| Formula | Symmetry | System | Functional | Result | experiment |
|---|---|---|---|---|---|
| CaSc2FeO6 | R-3 | - | r²SCAN | magnetization M 0.20 μB per atom | - |
| Sr4As2O | I4mm | - | PBEsol | compression modulus 51 GPa | - |
| AgCu2GaS4 | Pmn21 | -2% uniaxial strain along [001] | PBEsol | electronic DOS in a window of about ±0.4 eV centered on the Fermi energy 0.646 states/eV per atom; total energy per atom referenced to zero strain 2.295 meV/atom; σ (uniaxial, tension positive) -1.977 GPa | - |
| CaIrO3-type Al2O3 | Cmcm | at 4.5 GPa | HSE06+BSE | refractive index n at 589 nm with electron-hole interaction 1.844 | Al2O3 (sapphire, R-3c) at ambient pressure: refractive index = 1.769 (at 589.3 nm, 293 K) |